Calculated properties

1. reaction 1/2 [RuCl2(CO)3]2(g) + 7 AlH3(N(CH3)3)(g) → RuAl6(s) + AlHCl2(g) + 7 N(CH3)3(g) + 3 CO(g) + 10 H2(g): CCSD(T) with measured sublimation enthalpies and rev-vdW-DF2's formation energy of the solid Δ<sub>r</sub>H(298 K) -1.07 eV
2. clean TiN(100), Hf atom (in C4H12HfN2; bonded to 2 N, and to N of the surface) of the adsorbed product of the step Hf(NMe2)3* → Hf(NMe2)2* + NMe2* (earlier: Hf(NMe2)4 dissociates at its bond to NMe2), at a coverage of 0.86/nm²: r2SCAN+rVV10 (remark: the program warned about the relaxation's electronic state; the product may have lower forms) shortest Hf-N bond distance 2.04 angstrom, longest Hf–N bond length 2.14 angstrom, Hf(adsorbate)-N(surface) bond distance 2.05 angstrom, height above the topmost non-hydrogen atom of the adsorbate-free surface 2.1 angstrom
3. cobalt silicide CoSi (P2<sub>1</sub>3), interstitial N (N<sub>i</sub>) diffusion, at 1 bar N<sub>2</sub>, assuming a dilute solution and no compound formation: PBEsol + harmonic transition-state theory on rescaled r2SCAN geometries and vibrations (remark: not checked against measurements) log10 permeability in atoms/(m·s) at 100 °C -30.7, log10 permeability in atoms/(m·s) at 400 °C -9.1, log10 permeability in atoms/(m·s) at 800 °C 0.9
4. c-Si, S–F defect pair (S<sub>Si</sub>–F<sub>i</sub>), total magnetic moment 0 μB for q = +1 and 1 μB for q = 0: r2SCAN (remark: it has rearranged away from the named sites; depends on the cell's size; such energies were too low in their lab check) vertical optical ionization energy, electron to the conduction band, initial charge state 0 0.05 eV, vertical PL energy, valence band hole captured by the defect at q = 0 0.72 eV, vertical absorption energy for exciting a valence band electron to the defect at charge +1 0.75 eV
5. rutile TiO2 with 2 In for Ti and 1 W for Ti in 16 formula units, lowest arrangement found, stress-free, space group P1, the ideal rutile cell's axes a ≤ b: r2SCAN+rVV10 (remark: this method missed its lab check; the rutile cell can't hold a distortion that may lower it; undoped rutile TiO2 comes out much too soft) soft-mode frequency along the a axis 83 cm⁻¹, soft-mode frequency (E ∥ b) 83 cm⁻¹, soft-mode frequency along the c axis 75 cm⁻¹, relative weight of the soft mode in the phonon part of the permittivity (E ∥ a) 0.16, soft-mode dielectric strength normalised to the sum over all polar phonons (E ∥ b) 0.14, soft-mode share of the c-axis lattice permittivity 0.21
6. aqueous cleavage of the Si-O bond of Si(OH)F2-OH by HF2⁻ with NH4⁺, associative mechanism, 3 additional explicit waters, preformed etchant complex at 1 mol/L: ωB97M-V/SMD//B3LYP-D4 (remark: this method missed its lab check) free energy of activation ΔG<sub>act</sub> (25 °C, max. rise from reactants or any prior minimum) 33.3 kJ/mol, log10 of the pseudo-first-order Eyring rate constant per bond in s⁻¹ at 25 °C and 1 mol/L preassociated etchant 7.0
7. V_O + 2 H near the a-ZrO<sub>2</sub>/a-SiO<sub>2</sub> interface, 0.3 angstroms inside the ZrO<sub>2</sub> (amorphous) from interface 1: TASK (remark: one site in one model; a metastable level in HSE06; the glass itself may hold the carrier; the same calculation in HSE06 missed its lab check) ε(+2/+1) − E<sub>VBM</sub>, a-ZrO<sub>2</sub> 3.79 eV, ε(0/-1) − E<sub>VBM</sub>, a-ZrO<sub>2</sub> 4.19 eV, ε(-1/-2) − E<sub>VBM</sub>, a-ZrO<sub>2</sub> 4.02 eV
8. product complex of the gas-phase protolysis Mo(CH2CHCH2)Cp(CO)2 + HBr → MoCpBr(CO)2 + CH3CHCH2, spin multiplicity 1: ωB97X-D3(BJ) d(H–C) for the bond formed by the reaction 1.10 angstrom, Mayer bond order for the hydrogen–carbon bond established in the course of the reaction 0.96
9. aqueous cleavage of the Sn-O bond of Sn(OH)3-OGa(OH)2(H2O) (a cluster model of an oxide of In, Ga, Zn or Sn, such as IGZO or ITO) by HF with H3O⁺, 3 additional explicit water molecules, 1 M preassociated etchant, incoming ligand binds to the metal first: ωB97M-V/SMD//B3LYP-D4 (remark: this method missed its lab check; includes the metal's uptake of water; the metal may hold too few waters; forms with a further bridge, which can be much lower, were left out) ΔE<sub>elec</sub> of the reactant complex vs. separated reactants -195.5 kJ/mol, second-step (2 H transfers) transition-state electronic energy relative to the reactants at infinite separation -166.7 kJ/mol, relative electronic energy of intermediate 2 with the bond uncleaved and a new ligand other than water at the metal center (separated reactants = 0) -171.9 kJ/mol, relative electronic energy of TS3 (Sn-O scission, separated reactants set to zero) -164.3 kJ/mol
10. freestanding (011)-oriented Hf<sub>0.5</sub>Zr<sub>0.5</sub>O<sub>2</sub> thin film 8 cation layers thick, cut from the ferroelectric orthorhombic Pca2_1 phase, [001] polar axis, layer-by-layer Hf/Zr ordering, biaxial strain ε = -3%, adsorbate-free: r2SCAN+rVV10 (remark: not checked against measurements; includes the effect of the field from its faces' net charge; it may have no barrier to the lower form; only metastable) half the slab's total excess 2D stress along the 5.09 Å lattice vector (tensile positive) 0.62 N/m, half the slab's total excess 2D stress perpendicular to the 5.09 Å lattice vector (tensile positive) 5.14 N/m, abs. excess shear stress (per face, along the 5.09 Å cell axis) 0.79 N/m
11. amorphous Ga-Zn-O with Ga:Zn = 1:1, 36 Ga atoms, no defects, quench #4: LAK on r2SCAN geometries (remark: such values missed their lab check; a learned potential made the glass) avg. ⁷¹Ga QCC magnitude (C_Q, all sites) 15.9 MHz, mean gallium-71 quadrupolar coupling magnitude C_Q for the 28 atoms with 4 oxygen nearest neighbours 16.2 MHz, mean gallium-71 quadrupolar coupling magnitude C_Q for the 8 atoms with 5 oxygen nearest neighbours 14.6 MHz
12. bare θ-TaN(0001), ending in Ta, ordered monolayer of the carboxylic acid C5H10O2 (R-COOH → RCOO* + ½ H2, R = butyl): rev-vdW-DF2 (remark: this kind of calculation missed its lab check; at one density or more, a carboxylate has bent over, and binds through its carbon too) optimal packing density among 3.84, 4.48 and 5.38 (lowest energy per molecule) 3.84 molecules/nm²
13. pristine monoclinic HfO<sub>2</sub>(-111), ligand transfer O* + Hacnac → O-H* + acnac* (acnac = 4-iminopent-2-en-2-olate), which hands acnac to a top Hf atom (originally bonded to 6 O), surface area of 1.31 nm² per cell: HSE06-D3(BJ)//r2SCAN+rVV10 (remark: not checked against measurements) ΔE<sub>ads</sub> before reaction (negative if bound) -2.20 eV, ΔE<sub>rxn</sub> (separated reactants → product) -2.31 eV, energy change of reaction from isolated reactants to product, with the surface in its lowest-energy structure found -2.61 eV
14. amorphous In-Ga oxide (In:Ga = 1:5), Ga atom (bonded to 4 O; to 5 O without the defect; 2.22 Å from the defect) at an O vacancy holding one H (charge +1; as H on metal; the missing O was bonded to 3 Ga; nearest metals Ga at 1.9 Å, Ga at 2.2 Å, Ga at 2.5 Å, Ga at 3.4 Å and Ga at 3.4 Å): HSE06 on r2SCAN geometries (remark: such values missed their lab check; a learned potential made the glass; includes a lasting rearrangement of the glass) ⁷¹Ga quadrupolar coupling constant C_Q -23.7 MHz
15. bare monoclinic ZrO2(-111), band of the Hf-Cl stretch of Cl bonded to Hf (one mode per cell) at the reacting site after the step HfCl4 → HfCl3* + Cl*, 1.3 nm² cell: PBEsol (remark: not checked against measurements; the product may have lower forms; less sure, as it couples to atoms that were held) infrared band strength per cell for out-of-plane polarisation 19 km/mol
16. the reaction Al(CH3CH(CH2)CH3)2* + Ti(N(CH3)2)2Cl2* → Al(CH3CH(CH2)CH3)2Cl* + Ti(N(CH3)2)2Cl* on Al-terminated Al3Ti(110): r2SCAN+rVV10//rev-vdW-DF2 (remark: this method puts whole depositions too far uphill) reaction energy for separately adsorbed reactants and products 0.01 eV
17. SiF<sub>3</sub>(OSiF<sub>3</sub>)(aq) + H<sub>3</sub>PO<sub>4</sub>(aq) → SiF<sub>3</sub>(OP(O)(OH)<sub>2</sub>)(aq) + SiF<sub>3</sub>(OH)(aq), undissociated solutes at 1 mol L⁻¹ in pure water, no explicit solvent molecules: ωB97M-V/SMD//B3LYP-D4 (remark: checked against only a few measurements) G(products) − G(reactants) at 25 °C 9.2 kJ/mol, ΔE<sub>rxn</sub> (electronic) 10.4 kJ/mol
18. CHCHCHCHCH(ads) → CHCHCHCHC(ads) + H(ads) on the Pt(111) surface: optB88-vdW//rev-vdW-DF2 (remark: the same calculation in rev-vdW-DF2 missed its lab check) activation barrier relative to the adsorbed reactant 0.64 eV
19. dissociation step *W(CH₃)Br₄ → *WBr₄ + *CH₃ on the (110) facet of W: rev-vdW-DF2 (remark: this method puts whole depositions too far uphill) reaction energy for separately adsorbed reactants and products -0.91 eV
20. Si-O bond scission in Si(OSiH<sub>3</sub>)(CH<sub>3</sub>)<sub>2</sub>-OSiH<sub>3</sub> (low-k OSG cluster model) by aqueous HF in the presence of HCl, associative mechanism, 3 additional explicit waters, preformed etchant complex at 1 mol/L: LC-ωPBE-D3(BJ)/SMD//B3LYP-D4 (remark: this method missed its lab check) free energy of activation ΔG<sub>act</sub> (25 °C, max. rise from reactants or any prior minimum) 80.9 kJ/mol, log10 of the pseudo-first-order Eyring rate constant per bond in s⁻¹ at 25 °C and 1 mol/L preassociated etchant -1.4
21. diffusion of the interstitial B along the coincidence interface of tetragonal MoSi2(110) with Ti-terminated TiN(111), matched at 4:9 surface cells, rotated by 0.1°, TiN strained by 0.9% and 0.6%: PBEsol (remark: the same calculation in r2SCAN missed its lab check; an idealized interface) [-111] migration barrier 2.40 eV, migration energy barrier for the in-plane direction perpendicular to [-111] 2.40 eV, lowest-direction migration energy relative to bulk 0.45 eV, migration barrier in the easiest direction minus the bulk's, plus the segregation energy -1.03 eV
22. gaseous RhMeCl, name: chloro(methyl)rhodium: binary-encounter-Bethe (BEB) theory on G0W0 levels//ωB97X-D3(BJ) (remark: not checked against measurements) ionization rate constant K<sub>iz</sub> for Maxwellian electrons at T<sub>e</sub> = 2 eV 5.8e-16 m³/s, ionization rate constant K<sub>iz</sub> for Maxwellian electrons at T<sub>e</sub> = 3 eV 4.1e-15 m³/s, ionization rate constant K<sub>iz</sub> for Maxwellian electrons at T<sub>e</sub> = 5 eV 2.4e-14 m³/s, ionization rate constant K<sub>iz</sub> for Maxwellian electrons at T<sub>e</sub> = 10 eV 1.1e-13 m³/s
23. amorphous Ga-Zn-O with Ga:Zn = 1:5, Zn atom (bonded to 4 O; 3.97 Å from the defect) (the higher in coupling of 2 such) at an O vacancy (charge 0; the missing O was bonded to 1 Ga and 3 Zn; nearest metals Zn at 1.4 Å, Zn at 1.8 Å, Zn at 1.9 Å, Ga at 3.0 Å and Zn at 3.4 Å): r2SCAN (remark: such values missed their lab check; a learned potential made the glass; includes a lasting rearrangement of the glass) electric quadrupole interaction constant C_Q(⁶⁷Zn) -11.5 MHz, quadrupolar asymmetry parameter η<sub>Q</sub> 0.75
24. amorphous In-Ga-Zn oxide (In:Ga:Zn = 4:1:1), mean spectrum of 8 random O atoms, defect-free, quenched sample 6, 1 eV broadening, energy scale calibrated to ZnO's measured peak: r2SCAN with a full core hole (remark: such values missed their lab check; a learned potential made the glass) E<sub>onset</sub> (O K-edge, σ = 0.25 Mb) 531.83 eV, normalized first moment of the O K-edge XAS spectrum over 528–548 eV 538.31 eV, energy of the absorption maximum in the single-peaked O K-edge spectrum 534.1 eV
25. silicon precursor trisilylamine on pristine Al(111), molecular adsorption, coverage 0.91 nm⁻²: rev-vdW-DF2 (remark: the same calculation in r2SCAN+rVV10 missed its lab check) adsorption energy, defined as E(adsorbate/surface) − E(surface) − E(free adsorbate) -0.55 eV
26. SiHBr* → SiBr* + H* on Si-terminated ZrSi<sub>2</sub>(021) (c < a < b): rev-vdW-DF2 (remark: this method missed its lab check) activation barrier relative to the adsorbed reactant 0.27 eV
27. O vacancy decorated with SH near the interface of amorphous SiO<sub>2</sub> on amorphous InGaZnO<sub>4</sub>, 0.8 angstroms inside the InGaZnO<sub>4</sub> (amorphous) from interface 1: r2SCAN (remark: one site in one model; a metastable level in HSE06; the glass itself may hold the carrier; the passivant doesn't stay bonded at the defect; includes a wider rearrangement of the stack; an unsure charge correction; the same calculation in HSE06 missed its lab check) ε(+4/+3) − E<sub>VBM</sub>, a-InGaZnO<sub>4</sub> 0.39 eV, ε(+3/+2) − E<sub>VBM</sub>, a-InGaZnO<sub>4</sub> 1.19 eV
28. gas-phase reaction Hf(CH3O)(MeCp)2(CH3) + cyclo[NHSiH2NHSiH2] → Hf(NHSiH2NHSiH2(cyclo[C(CH3)CHCHCHCH]))(CH3O)(MeCp)(CH3), second reactant: a molecular model of a silazane ring of two Si; surface modeled: silicon nitride: ωB97X-D3(BJ) d(Hf-C) for the reacting bond of reactant 1 2.50 angstrom, MBO of the reacting Hf–C bond in reactant 1 1.63, Hf Hirshfeld charge (first reactant) 0.56 e
29. amorphous In-Zn-O with In:Zn = 5:1, In atom (bonded to 6 O at 2.12 to 2.37 Å) (the lower in coupling of 2 such), no defects, quench #4: LAK on r2SCAN geometries (remark: such values missed their lab check, which had only other elements; a learned potential made the glass) C_Q (e²qQ/h) of ¹¹⁵In -181 MHz
30. V_O in amorphous Ga-Sn-Zn-O (Ga:Sn:Zn = 1:2:4 at. ratio): HSE06 (remark: a learned potential made the glass; probably too shallow; leaves out levels buried in the valence band; some of its traps are shallow in r2SCAN, and may ionise in a larger cell) std. dev. over sites of the occupied defect KS level, charge 0 0.35 eV
31. 4H-SiC, F–Ti defect pair (F<sub>C</sub>–Ti<sub>Si</sub>), charge-state-specific ground-state geometry: DD-r2SCAN (remark: not checked against measurements) ΔV<sub>rel</sub> (q = +1, E<sub>F</sub> = E<sub>V</sub>) 7.2 Å^3, defect relaxation volume in charge state +1 at E<sub>F</sub> = E<sub>CBM</sub> 7.7 Å^3, linear strain dependence of the formation energy under in-plane biaxial tension on (001), defect charge +1, Fermi level pinned at the valence band edge -204 meV/%, minimum ∂E<sub>form</sub>/∂ε over orientations, uniaxial tension along [100] with lateral relaxation, charge state +1, Fermi level at E<sub>v</sub> -97 meV/%, maximum strain derivative of the defect formation energy over orientations, uniaxial tension along [100], charge state +1, Fermi level at the VBM -51 meV/%
32. hydroxylated α-cristobalite SiO<sub>2</sub>(101) (4.9 OH/nm², as single silanols) with 1.2 HF/nm² added, recoil ejection of H2O from the surface, 0 K, 1.63 nm² cell, kick of H<sub>2</sub>O as one unit along the outward surface normal, not covalently bound, H 0.12 Å beneath the topmost atom: PBEsol on r2SCAN geometries (remark: not checked against measurements) frozen-fragment dissociation energy for loss of neutral H<sub>2</sub>O 0.92 eV